Simulation summary

Compound; Space group; System; Method; EA [eV]
In3Al2Sb5; R3m; (11-20) surface, 9.0 Å film; r²SCAN; 3.9